Calculated properties

V_O–S complex near the a-ZrO2/a-Al2O3 interface, 0.1 Å into the amorphous Al2O3 from interface 1 / HISS (remark: one site in one model; not checked against measurements) / S binding energy at fixed charge state q = +1 (free-atom reference, positive = bound): 3.52 eV / S binding energy at fixed charge state q = 0 (free-atom reference, positive = bound): 5.29 eV / S binding energy with E_F at the conduction band edge of a-ZrO2 (free-atom reference, positive = bound): 4.72 eV